Calculated properties

When Mo<sub>2</sub>WBe<sub>3</sub>N<sub>6</sub> (P3m1) is calculated with r2SCAN, the Debye velocity v<sub>D</sub> is 5.49 km/s, the longitudinal sound velocity along the fastest direction is 9.34 km/s, the speed of the slowest acoustic mode in its slowest direction is 4.26 km/s, the polycrystalline acoustic impedance is 64.8 MRayl and the Cahill–Watson–Pohl κ<sub>L</sub>,min at T = 300 K is 1.66 W m⁻¹ K⁻¹.
We ran optB86b-vdW on Be2PdBr6 (C2/m) and found that its Debye velocity v<sub>D</sub> is 1.29 km/s, its longitudinal sound velocity along the fastest direction is 3.47 km/s, its speed of the slowest acoustic mode in its slowest direction is 0.80 km/s, its polycrystalline acoustic impedance is 9.2 MRayl and its Cahill–Watson–Pohl κ<sub>L</sub>,min at T = 300 K is 0.29 W m⁻¹ K⁻¹.
When cesium uranate (I4/mmm) is calculated with r2SCAN, the Debye velocity v<sub>D</sub> is 2.00 km/s, the longitudinal sound velocity along the fastest direction is 4.61 km/s, the speed of the slowest acoustic mode in its slowest direction is 1.31 km/s, the polycrystalline acoustic impedance is 22.7 MRayl and the Cahill–Watson–Pohl κ<sub>L</sub>,min at T = 300 K is 0.52 W m⁻¹ K⁻¹.
When Th<sub>3</sub>ScP<sub>2</sub>O<sub>3</sub>N (P3m1) is calculated with r2SCAN, the Debye velocity v<sub>D</sub> is 3.44 km/s, the longitudinal sound velocity along the fastest direction is 5.56 km/s, the speed of the slowest acoustic mode in its slowest direction is 2.97 km/s, the polycrystalline acoustic impedance is 43.8 MRayl and the Cahill–Watson–Pohl κ<sub>L</sub>,min at T = 300 K is 0.85 W m⁻¹ K⁻¹.
We ran r²SCAN+rVV10 on ordered ZnSn<sub>0.5</sub>Si<sub>0.5</sub>N<sub>2</sub> (Pc) and found that its Debye velocity v<sub>D</sub> is 4.38 km/s, its longitudinal sound velocity along the fastest direction is 7.81 km/s, its speed of the slowest acoustic mode in its slowest direction is 3.60 km/s, its polycrystalline acoustic impedance is 42.5 MRayl and its Cahill–Watson–Pohl κ<sub>L</sub>,min at T = 300 K is 1.29 W m⁻¹ K⁻¹.
When Mn<sub>2</sub>MgTe<sub>3</sub> (P4/nmm) is calculated with r²SCAN+rVV10, the Debye velocity v<sub>D</sub> is 1.98 km/s, the longitudinal sound velocity along the fastest direction is 3.47 km/s, the speed of the slowest acoustic mode in its slowest direction is 1.66 km/s, the polycrystalline acoustic impedance is 15.6 MRayl and the Cahill–Watson–Pohl κ<sub>L</sub>,min at T = 300 K is 0.39 W m⁻¹ K⁻¹.